Simulation summary

Formula; Symmetry; Case; Method; Remark; Result
SrScNi2Ga2; P-3m1; -; GGA-PBEsol; without LO-TO splitting; ω_max(Γ) 248 cm⁻¹
Fe3CoN4; P-43m, #215; -; AM05; -; "reflectance at 589 nm 69.05 %; index of refraction at 589 nm 2.724; k at 589 nm 4.620; index of refraction at 193 nm 1.121; k at 193 nm 1.649"
Sn8GeSi7; P-4; -; GGA-PBEsol; -; atomic volume 27 Å³/atom
Ti2Pt3S3Se7; P3m1, #156; -; LDA; -; electronic DOS in a window of about ±0.4 eV centered on the Fermi energy 0.293 states/eV per atom
Ca3Re2O7; I4/mmm, #139; -; LDA; -; theoretical band-gap energy 0.0 eV
Be2Zn2STe3; Pmm2, #25; at 1.5 GPa; r²SCAN; -; atomic volume 23 Å³/atom
NbV4Rh; F-43m, #216; +1.5% uniaxial strain along [001]; r²SCAN; -; atomic volume 14 Å³/atom
HfNiSiAs; P4/nmm, #129; -; r²SCAN; -; atomic volume 15 Å³/atom